LiRu2Sn [Fm-3m] was studied in r2SCAN meta-GGA, where its volume equals 14.7 Å³/atom.
LiRh(CO₃)₂ [No. 148] was studied in r2SCAN meta-GGA, where its volume equals 9.1 Å³/atom.
BaGaGe₅ [No. 119] was studied in r2SCAN meta-GGA, where its volume equals 25.0 Å³/atom.
LiFeGe [No. 63] (non-spin-polarized) was studied in r2SCAN meta-GGA, where its volume equals 12.0 Å³/atom.